Simulation summary

Compound	Symmetry	System	lab value	Functional	Remark	Result
Al3 Ga3 P1 Sb5	#156	neutral V(Ga) defect (site 2 of 3), 36 atoms/cell	-	DFT (LDA)	-	mean outward shift of the defect site's first shell of neighbours -0.405 Å; largest shift of a host atom 0.411 Å
ordered Mg0.2Zn0.8O	#82	(100) facet, 3.6 Å thick film	-	DFT (r2SCAN)	doubtful: it includes the strain energy of another functional's geometry	surface energy 1.95 J/m2
α-cristobalite-like CO2	-	(100) facet, 8.0 Å thick film	-	PBE0@PBE	-	calculated smallest direct gap 7.302 eV
Ge2 Nb1 Ti1	#65	(010) facet, 9.4 Å thick film	-	DFT (PBEsol)	-	surface energy 1.26 J/m2
N2 Ta1 Zr1	#187	-	-	SCAN	-	density of states within about 0.4 eV of the Fermi level 0.353 states/eV per atom
Nb1 Se1 Te3 W1	-	free-standing 2D crystal	-	DFT (PBEsol)	-	mean distance to the nearest neighbour 2.645 Å; height between the outermost atoms 3.870 Å; lattice constant a 6.934 Å; lattice constant b 11.96 Å; mean distance from Se to its 3 nearest neighbours 2.570 Å; mean distance from Te to its 3 nearest neighbours 2.751 Å
Co1 Fe3	-	thin (010)-oriented layer, roughly 8 Å in thickness, corresponding to a {110} face of the cubic parent	-	DFT (PBE)	-	net magnetic moment 2.41 μB/atom
delta′-NbN	P63/mmc	(10-10) surface, 10.2 Å film	-	rVV10	doubtful: it includes the strain energy of another functional's geometry	surface energy 2.42 J/m2
MgZnO2	P-4m2	La substituting for Mg, under +2% of biaxial strain in the (001) plane, 1 in 8	-	SevenNet-0+D3(BJ) (machine-learned potential)	-	substitution energy -0.10 eV
S3 Se1 Ta1 W1	#12	free-standing 2D crystal, 2 ML	-	rev-vdW-DF2	-	work function 5.98 eV
Sr2HfZrO6	I4/m	(100) surface, 8.7 Å film	-	DFT (r2SCAN)	-	electron affinity 1.97 eV
S3 Sb2	#166	free-standing 2D crystal, thickness 1 layer	-	PBE+D3(BJ)	-	mean electron effective mass 0.16 m_e
S8 Sn3 Zr1	#12	free-standing 2D crystal, 2 ML	-	PBE0@PBE	-	ionization energy 7.59 eV
SnGe3Si2N8	R3m	Al substituting for Si (6-fold site), 1 in 4	-	DFT (PBE)	doubtful: a missing or small moment may come from starting with too little spin, or none	net spin moment of the cell 0.003 μB; largest spin moment on one atom 0.002 μB
ordered Hf0.6Zr0.4N	#12	Ti(Hf) defect (site 2 of 2), on 1 of 9 sublattice sites	-	DFT (PBEsol)	-	lattice constant a 5.509 Å; lattice constant b 3.187 Å; lattice constant c 13.16 Å; mean distance from the doped site to its 6 nearest neighbours 2.212 Å; change in volume per atom -1.040 %
Pd1 Pt3 Se8	#148	-	-	DFT (r2SCAN)	doubtful: it includes the strain energy of another functional's geometry	energy of mixing from PdSe2 and PtSe2 in the Pa-3 structure 5.291 meV/atom
Pd1 Si2 Ti1	#26	(010) facet, 9.5 Å thick film	-	DFT (r2SCAN)	-	work function 4.69 eV
monoclinic InSe	-	-	InSe (rhombohedral, R3m): density 5.53 g/cm³	PBE+D3(BJ)	-	lattice constant a 11.85 Å; lattice constant b 4.127 Å; lattice constant c 4.503 Å; density 6.253 g/cm³; mean distance to the nearest neighbour 2.683 Å; β of the conventional cell 110.8 °
Al5 N6 Sc1	#12	(010) facet, 13.2 Å thick film	-	LAK	-	electron affinity 3.47 eV
GaAl4AsP4	I-4	-	-	GFN1-xTB (tight binding)	-	shear modulus (Hill average) 36.45 GPa; Young's modulus (Hill average) 93.07 GPa; elastic constant C11 110.2 GPa; elastic constant C12 44.72 GPa; elastic constant C13 53.23 GPa; elastic constant C33 102.5 GPa
Hf4ZnSn	C2/m	(010) surface, 7.3 Å film	-	DFT (PBEsol)	-	work function 3.76 eV
ordered GaTe0.25Se0.75	#156	Br(Se) defect (site 1 of 3), +2.4% (0001) epitaxial strain, dopant fraction 1/12	-	PBE+D3(BJ)	doubtful: the moment doesn't fit the electron count, so bands are partly filled on this k-mesh	net spin moment of the cell 0.556 μB; largest spin moment on one atom 0.027 μB
Au4 Cu5 Zn3	#150	-	-	DFT (PBEsol)	doubtful: it includes the strain energy of another functional's geometry	energy of mixing from Cu3Zn and Au3Zn in the P-6m2 structure -5.379 meV/atom
ordered In0.5Ga0.5Te	#166	neutral Ga(i) defect, 28 atoms/cell	-	DFT (r2SCAN)	-	density of states within about 0.4 eV of the Fermi level 0.388 states/eV per atom
ordered Al0.75Ga0.25P	#8	(010) facet, 3.9 Å thick film	-	DFT (PBEsol)	-	surface energy 0.76 J/m2
Ge1 Li2 S1 Se2	#9	-	-	DFT (PBEsol)	doubtful: it includes the strain energy of another functional's geometry	formation energy -0.78 eV/atom
ordered Zr0.5Ti0.5S2	#164	Br(S) defect (next to 3 Zr), on 1 of 16 sublattice sites	-	PBE+D3(BJ)	-	lattice constant a 3.498 Å; lattice constant c 11.38 Å; mean distance from the doped site to its 3 nearest neighbours 2.743 Å; change in volume per atom 1.050 %
Ga1 Te1	-	Si(Ga) defect (site 2 of 3) in a sheet, 16.7% Si doping	-	DFT (PBEsol)	doubtful	work function 3.42 eV
RuIrSi2	P4/mmm	(110) surface, 19.0 Å film	-	DFT (r2SCAN)	-	surface energy 0.54 J/m2
Pd	-	(111) facet, 17.9 Å thick film	-	WC	-	density of states within about 0.2 eV of the Fermi level 2.130 states/eV per atom
PtNiGeSi	Pmn21	(100) surface, 7.0 Å film	-	DFT (PBEsol)	-	mean distance to the nearest neighbour 2.326 Å; distance between the film's outermost nuclei 5.595 Å; shortest distance between two atoms 2.217 Å
Mg1 Ni1 O2	#166	(10-10) facet, 3.5 Å thick film	-	DFT (PBE)	-	surface energy 1.53 J/m2